Calculated properties

Crystal & Symmetry & Method & Mean interatomic distance between potassium and its 13 nearest neighbouring atoms [Å] & Mean interatomic distance between cesium and its 13 nearest neighbouring atoms [Å] \\
\hline
ordered Cs$_{1.5}$K$_{0.5}$LiSb & Pm & HSE & 4.124 & 4.115 \\